Simulation summary

| Crystal | Symmetry | Functional | Remark | Result | measured |
|---|---|---|---|---|---|
| Nd2W3O12 | C2/c | HSE06 hybrid DFT | 4f levels left out | calculated minimum vertical gap between the valence and conduction bands 5.36 eV; calculated E_gap with SO coupling 5.23 eV | - |
| orthorhombic InAsTe3 | Pnma, #62 | HSE06 hybrid DFT | - | calculated minimum vertical gap between the valence and conduction bands 0.91 eV | - |
| Sr3(BO3)P | P63/mmc | HSE06 hybrid DFT | - | calculated minimum vertical gap between the valence and conduction bands 3.16 eV; calculated E_gap with SO coupling 2.91 eV | - |
| rhombohedral barium titanate | - | HSEsol | - | calculated minimum vertical gap between the valence and conduction bands 4.15 eV; calculated E_gap with SO coupling 3.85 eV; ρ_calc 6.20 g/cm³; formation energy with respect to competing phases -41 meV per atom | BaTiO3 (P4mm): density = 6.08 g/cm³; BaTiO3 (perovskite, P4mm): band gap = 3.3 eV (approximate); BaTiO3 (tetragonal, P4mm): smallest direct gap = 3.13 eV (single crystal, 298 K, from k^2 extrapolation, optical absorption edge) |
| antifluorite rubidium telluride | - | HSE06 hybrid DFT | - | calculated minimum vertical gap between the valence and conduction bands 2.85 eV; calculated E_gap with SO coupling 2.46 eV | Rb2Te (phase not stated): band gap = 3.3 eV |
| monoclinic lanthanum(III) tungstate | C2/c, #15 | HSE06 hybrid DFT | - | calculated minimum vertical gap between the valence and conduction bands 5.43 eV; calculated E_gap with SO coupling 5.33 eV | - |
| rhombohedral RaTiO3 | R3m, #160 | HSE06 hybrid DFT | - | calculated minimum vertical gap between the valence and conduction bands 4.91 eV; calculated E_gap with SO coupling 4.53 eV; ρ_calc 7.74 g/cm³; formation energy with respect to competing phases 11 meV per atom | - |
| rhombohedral NaTbSe2 | R-3m, #166 | HSE06 hybrid DFT | 4f levels left out | calculated minimum vertical gap between the valence and conduction bands 3.62 eV; calculated E_gap with SO coupling 2.47 eV | - |